DFT (r2SCAN) gives GaInZn$_3$N$_4$ (space group Pm) a density of 6.49 g/cm³, an energy above competing phases of 32 meV/atom, a cohesive energy of 3.35 eV/atom and a states at Fermi level of 0.02 per eV per atom.
r2SCAN+rVV10 predicts that MoZrAlS$_5$ (space group R$\bar{3}$m) has a density of 3.95 g/cm³, an energy above competing phases of 23 meV/atom, a cohesive energy of 5.23 eV/atom and a states at Fermi level of 0.24 per eV per atom.
DFT (r2SCAN) predicts that Ag2CuF6 (space group P2/m) has a density of 5.10 g/cm³, an energy above competing phases of 68 meV/atom and a cohesive energy of 3.10 eV/atom.
r2SCAN+rVV10 predicts that MoGe$_2$P$_6$ (space group P$\bar{1}$) has a density of 4.54 g/cm³, an energy above competing phases of 79 meV/atom and a cohesive energy of 4.09 eV/atom.
r2SCAN+rVV10 gives Bi$_{12}$Rh$_3$Fe (space group R$\bar{3}$) a density of 10.65 g/cm³, an energy above competing phases of 73 meV/atom, a cohesive energy of 3.37 eV/atom and a states at Fermi level of 0.16 per eV per atom.
DFT (r2SCAN) predicts that BaHfSnTe5 (space group No. 2) has a density of 6.05 g/cm³ and a cohesive energy of 3.80 eV/atom.
r2SCAN+rVV10 predicts that Cs3BaSrAu4Bi (space group R3m) has a density of 7.77 g/cm³, an energy above competing phases of 114 meV/atom, a cohesive energy of 2.99 eV/atom and a states at Fermi level of 0.00 per eV per atom.
DFT (r2SCAN) gives GeSe2S (space group P212121) a density of 3.88 g/cm³ and a cohesive energy of 3.18 eV/atom.
DFT (r2SCAN) predicts that Ni$_2$La$_5$As (space group P4/mmm) has a density of 6.28 g/cm³, an energy above competing phases of 149 meV/atom, a cohesive energy of 4.45 eV/atom and a states at Fermi level of 1.02 per eV per atom.
DFT (r2SCAN) gives GaYSr$_3$N$_4$ (space group P2$_1$/m) (spin polarization neglected) a density of 4.83 g/cm³ and a cohesive energy of 4.45 eV/atom.
r2SCAN+rVV10 predicts that InRb$_7$Ge$_8$Te$_{12}$ (space group R3) has a density of 4.54 g/cm³, an energy above competing phases of 120 meV/atom and a cohesive energy of 3.03 eV/atom.
DFT (r2SCAN) predicts that Zn$_3$Rh$_4$Si (space group R$\bar{3}$m) has a density of 10.14 g/cm³, a cohesive energy of 4.51 eV/atom and a states at Fermi level of 0.275 per eV per atom.
DFT (r2SCAN) gives HfF (hafnium monofluoride) (space group Pm$\bar{3}$m) a density of 10.49 g/cm³, a cohesive energy of 5.45 eV/atom and a states at Fermi level of 0.788 per eV per atom.
DFT (r2SCAN) predicts that HoBaLi$_3$O$_4$ (space group Pnma) has a density of 5.63 g/cm³ and an energy above competing phases of 70 meV/atom.
DFT (r2SCAN) gives TiZr$_2$N$_4$ (space group Pnma) a density of 6.00 g/cm³, an energy above competing phases of 45 meV/atom and a cohesive energy of 6.76 eV/atom.
r2SCAN+rVV10 gives Y2Sc2ZrP3 (space group P4/nmm) a density of 4.22 g/cm³, an energy above competing phases of 110 meV/atom, a cohesive energy of 5.51 eV/atom and a states at Fermi level of 0.31 per eV per atom.